Simulation summary

HSE06 ΔSCF predicts that a Hf atom (bonded to 7 O at 1.96 to 2.40 Å; 0.3 Å into the amorphous SiO2 from the SiO2/HfO2 interface nearest the channel's lower face) in a stack of HfO₂/SiO₂/(001) Si heterostructure (remark: atoms' shifts narrowly missed their lab check; one small model of the interface; a final state kept from drawing electrons into an empty level; the frozen core made Hf's shifts 21% too large in test molecules; includes this model's interface dipole) has a Hf 4f chemical shift from the average binding energy in the bulk-like region of the amorphous HfO₂ of 0.05 eV.
PBEsol ΔSCF on HSE06 geometries gives a Hf atom (bonded to 6 O at 1.94 to 2.59 Å and 1 Si at 2.96 Å; 2.0 Å from the defect's centre; 1.3 Å into the orthorhombic Hf0.5Zr0.5O2 from the interface) at an O vacancy (charge 0; 0.4 Å into the orthorhombic Hf0.5Zr0.5O2 from the interface) in a stack of o-Hf₀.₅Zr₀.₅O₂(100) on a-SiO₂ (remark: atoms' shifts narrowly missed their lab check; one small model of the interface; the alloy is an ordered stand-in; the frozen core made Hf's shifts 21% too large in test molecules) a XPS binding-energy shift of Hf 4f from the same atom's defect-free value of -0.21 eV, a Hf 4f core-level shift in the initial-state approximation, with respect to the same atom in the absence of the defect of 0.00 eV and a final-state component of the Hf 4f CLS vs. the same atom in the defect-free cell of -0.21 eV.
r²SCAN ΔSCF predicts that the complex formed by a hafnium-for-silicon substitution and a boron-for-silicon substitution in β-Si₃N₄ (charge -1, atom: Hf with 5 N at 1.97 to 2.60 Å, part of the defect) (remark: such values missed their lab check, which had only other elements; the frozen core may make Hf's shifts 10 to 20% too large) has a Hf 4f core-level shift with respect to Hf_Si in the 0 charge state of -0.57 eV, an initial-state Hf 4f binding-energy shift with respect to the Hf_Si defect with charge 0 of -0.55 eV and a final-state screening term in ΔEB(Hf 4f) relative to Hf_Si(q = 0) of -0.02 eV.
r²SCAN ΔSCF on HSE06 geometries predicts that a Hf atom (bonded to 5 O at 1.93 to 2.17 Å; 2.2 Å from the defect's centre; 0.8 Å into the amorphous SiO2 from the SiO2/Hf0.5Zr0.5O2 interface nearest the channel's lower face) at an O vacancy (charge 0; 0.8 Å into the amorphous SiO2 from the SiO2/Hf0.5Zr0.5O2 interface nearest the channel's lower face) in a stack of Hf₀.₅Zr₀.₅O₂/SiO₂/(001) Si heterostructure (remark: atoms' shifts narrowly missed their lab check; one small model of the interface; atoms move off their sites; without the defect, a final state kept from drawing electrons into an empty level; a final state kept from drawing electrons into an empty level; the frozen core made Hf's shifts 21% too large in test molecules) has a XPS binding-energy shift of Hf 4f from the same atom's defect-free value of -0.36 eV.
r²SCAN ΔSCF predicts that the complex formed by an oxygen monovacancy and a tantalum-for-hafnium substitution in ordered Hf₀.₅Zr₀.₅O₂ (Pc) (polar orthorhombic phase, Hf and Zr in alternate (001) planes, charge +1, on the O site with 2 Hf at 2.13 to 2.25 Å and 2 Zr at 2.13 to 2.26 Å, atom: Hf with 6 O at 2.01 to 2.23 Å, 2.3 Å from the defect) (remark: such values missed their lab check, which had only other elements; the frozen core may make Hf's shifts 10 to 20% too large) has a Hf 4f core-level shift relative to the perfect crystal of -0.31 eV, a Hf 4f initial-state CLS vs. defect-free bulk of -0.06 eV and a final-state contribution to the Hf 4f core-level shift relative to the perfect crystal of -0.25 eV.
HSE06 ΔSCF gives a Hf atom (bonded to 6 O at 2.00 to 2.25 Å; 2.3 Å from the defect's centre; 4.0 Å into the monoclinic HfO2 from the interface) at an O vacancy (charge +2; 5.9 Å into the monoclinic HfO2 from the interface) in a stack of monoclinic HfO2(001) on amorphous SiO2 (remark: atoms' shifts narrowly missed their lab check; one small model of the interface; the frozen core made Hf's shifts 21% too large in test molecules) a ΔEB(Hf 4f) relative to the average inside defect-free monoclinic HfO₂ of 0.60 eV.
HSE06 ΔSCF on r²SCAN geometries predicts that Hf on Zr's site next to Ti on Zr's site in monoclinic ZrO2 (P21/c) (charge 0, atom: Hf with 7 O at 2.06 to 2.24 Å, part of the defect) (remark: such values missed their lab check, which had only other elements; the frozen core may make Hf's shifts 10 to 20% too large) has a Hf 4f core-level shift with respect to Hf_Zr in the 0 charge state of -0.05 eV.
HSE06 ΔSCF on HSE06+D3(BJ) geometries gives a Hf atom (bonded to 6 O at 1.93 to 2.41 Å; 2.5 Å from the defect's centre; 6.1 Å into the amorphous HfO2 from the interface) at an O vacancy (charge +2; 4.2 Å into the amorphous HfO2 from the interface) in a stack of a-HfO₂ on monolayer WS₂ (remark: atoms' shifts narrowly missed their lab check; one small model of the interface; the frozen core made Hf's shifts 21% too large in test molecules) a ΔBE(Hf 4f) vs. the interior mean of defect-free amorphous HfO₂ of 0.49 eV.
r²SCAN ΔSCF gives a Hf atom (bonded to 8 O at 2.01 to 2.36 Å; bonded to the added O; 3.1 Å into the monoclinic HfO2(010) from the electrode's outer plane) at interstitial O (1.3 Å outside the electrode's outer plane) in a stack of monoclinic HfO₂(010) film with W(110) top and bottom electrodes and 5.6 × 10¹⁴ cm⁻² of extra oxygen (remark: atoms' shifts narrowly missed their lab check; one small model of the interface; a final state screened by an electron from the metal, up to 1 eV under the poorly screened one; the frozen core made Hf's shifts 21% too large in test molecules) a XPS binding-energy shift of Hf 4f from the same atom's defect-free value of 0.56 eV.
LAK ΔSCF on r²SCAN geometries predicts that a Hf atom (bonded to 6 O at 2.06 to 2.19 Å; 2.5 Å from the defect's centre; 3.0 Å into the monoclinic HfO2(010) from the electrode's outer plane) at C on O's site (1.0 Å outside the electrode's outer plane) in a stack of monoclinic HfO2(010) between TiN(001) electrodes with 7.5 more O per nm² (remark: atoms' shifts narrowly missed their lab check; one small model of the interface; includes a wider rearrangement of the stack; atoms move off their sites; the frozen core made Hf's shifts 21% too large in test molecules) has a XPS binding-energy shift of Hf 4f from the same atom's defect-free value of 0.04 eV.
r²SCAN ΔSCF on HSE06 geometries predicts that a Hf atom (bonded to 4 O at 2.04 to 2.15 Å and 2 N at 2.37 to 2.41 Å; 3.1 Å from the defect's centre; 0.9 Å into the amorphous HfO2 from the interface at the N face (000-1) of GaN) at an N dangling bond (backed by three Ga) (charge 0; spin moment 1 μB; 1.2 Å into the GaN from the interface at the N face (000-1) of GaN) in a stack of GaN(0001)–HfO₂ interface structure (remark: atoms' shifts narrowly missed their lab check; one small model of the interface; the mean of any spin-split line; the frozen core made Hf's shifts 21% too large in test molecules) has a XPS binding-energy shift of Hf 4f from the same atom's defect-free value of -0.03 eV.
r²SCAN ΔSCF predicts that the complex formed by an yttrium-for-hafnium substitution and a sulfur-for-oxygen substitution in monoclinic HfO₂ (charge -1, on the O site with 3 Hf at 2.04 to 2.14 Å, atom: Hf with 6 O at 2.05 to 2.28 Å and 1 S at 2.38 Å, 2.4 Å from the defect) (remark: such values missed their lab check, which had only other elements; the frozen core may make Hf's shifts 10 to 20% too large) has a Hf 4f core-level shift relative to the perfect crystal of -0.48 eV, a Hf 4f initial-state CLS vs. defect-free bulk of -0.30 eV and a final-state contribution to the Hf 4f core-level shift relative to the perfect crystal of -0.18 eV.
HSE06 ΔSCF on HSE06+D3(BJ) geometries predicts that a Hf atom (bonded to 6 O at 1.99 to 2.21 Å and 1 Cl at 2.64 Å; bonded to the added Cl; 2.3 Å into the amorphous HfO2 from the interface) at an O dangling bond (backed by two Hf) with Cl in place of the O (charge 0; 0.9 Å into the amorphous HfO2 from the interface) in a stack of a-HfO₂ on monolayer WSe₂ (remark: atoms' shifts narrowly missed their lab check; one small model of the interface; the frozen core made Hf's shifts 21% too large in test molecules) has a XPS binding-energy shift of Hf 4f from the same atom's defect-free value of -0.16 eV.
PBEsol ΔSCF on HSE06 geometries predicts that a Hf atom (bonded to 6 O at 1.98 to 2.36 Å; 3.7 Å into the amorphous HfO2 from the SiO2/HfO2 interface nearest the channel's lower face) in a stack of HfO2/SiO2 on Si0.5Ge0.5(001) strained to Si (remark: atoms' shifts narrowly missed their lab check; one small model of the interface; the alloy is an ordered stand-in; a final state kept from drawing electrons into an empty level; the frozen core made Hf's shifts 21% too large in test molecules) has a Hf 4f chemical shift from the average binding energy in the bulk-like region of the amorphous HfO₂ of -0.23 eV, a Hf 4f binding energy shift without final-state screening, measured from the average line inside the amorphous HfO₂ of -0.24 eV and a final-state screening component of the Hf 4f XPS shift from the mean line in the bulk-like region of the amorphous HfO₂ of 0.01 eV.
HSE06 ΔSCF on r²SCAN geometries gives the complex formed by a hafnium-for-aluminum substitution and a hafnium-for-aluminum substitution in wurtzite AlN (charge -2, atom: Hf with 5 N at 2.04 to 2.86 Å, part of the defect) (remark: such values missed their lab check, which had only other elements; the frozen core may make Hf's shifts 10 to 20% too large) a Hf 4f core-level shift with respect to Hf_Al in the +1 charge state of -4.09 eV.
HSE06 ΔSCF gives a Hf atom (bonded to 8 O at 2.00 to 2.60 Å; 3.4 Å from the defect's centre; 3.0 Å into the amorphous HfO2 from the interface) at an O vacancy with added N (charge +5; 0.3 Å into the amorphous HfO2 from the interface) in a stack of amorphous HfO2 on amorphous InGa3Zn2O8 (remark: atoms' shifts narrowly missed their lab check; one small model of the interface; includes a wider rearrangement of the stack; atoms move off their sites; the frozen core made Hf's shifts 21% too large in test molecules) a XPS binding-energy shift of Hf 4f from the same atom's defect-free value of 0.64 eV.